First-principles data

CsAgTeCl6 (P312), (11-20) surface, 6.9 Å film | SevenNet-l3i5 (machine-learned potential) | surface energy 0.06 J/m2
Y$_3$PS$_2$ (P$\bar{3}$m1, #164), (11$\bar{2}$0) slab, 5.8 Å film | r2SCAN meta-GGA | surface energy 1.32 J/m2
FeCo$_3$ (P$\bar{3}$m1, #164), (10$\bar{1}$0) slab, 4.2 Å film | GGA-PBEsol | surface energy 2.79 J/m2
HfNbTi2C4 (Cm), (010) surface, 6.3 Å film | GGA-PBEsol | surface energy 3.72 J/m2
LiN3 (R-3m), (11-20) surface, 8.1 Å film | WC (remark: doubtful: it includes the strain energy of another functional's geometry) | surface energy 0.25 J/m2
Sr3GeO (Pnma), (001) surface, 14.1 Å film | GGA-PBEsol (remark: doubtful: the cell's symmetry or starting geometry may have kept it from a lower structure) | surface energy 0.63 J/m2
SrTiF6 (R-3m), (11-20) surface, 10.7 Å film | HISS (remark: doubtful: it includes the strain energy of another functional's geometry) | surface energy 0.14 J/m2
PtPd$_2$Al (I4/mcm, #140), (1 0 1) slab, 6.7 Å film | EAM (force field) (remark: doubtful) | surface energy 1.58 J/m2
YbAuSb (P63mc), (10-10) surface, 4.0 Å film | r2SCAN+D4+SOC (remark: doubtful: it includes the strain energy of another functional's geometry) | surface energy 0.94 J/m2
Au$_4$Al (Cmmm, #65), (0 1 0) slab, 4.9 Å film | HSE06 hybrid DFT (remark: doubtful: it includes the strain energy of another functional's geometry) | surface energy 0.89 J/m2
ScMo$_5$ (Cmmm, #65), (0 1 0) slab, 9.6 Å film | MACE-MPA-0 (machine-learned potential) | surface energy 3.67 J/m2
FeBi2F8 (C2/m), (010) surface, 11.0 Å film | r2SCAN meta-GGA | surface energy 0.42 J/m2
Cd$_4$ZnSeTe$_4$ (I$\bar{4}$m2, #119), (1 0 0) slab, 6.7 Å film | GGA-PBEsol | surface energy 0.31 J/m2
Pt$_2$CuZn (R$\bar{3}$m, #166), (11$\bar{2}$0) slab, 6.9 Å film | MACE-MPA-0 (machine-learned potential) | surface energy 1.55 J/m2
V$_5$Mn$_6$Si (Cmmm, #65), (0 1 0) slab, 18.0 Å film | PET-OMat-S (machine-learned potential) | surface energy 3.01 J/m2
Sr3CoC3N3 (P63/m), (0001) surface, 10.7 Å film | GAM (remark: doubtful: it includes the strain energy of another functional's geometry) | surface energy 0.58 J/m2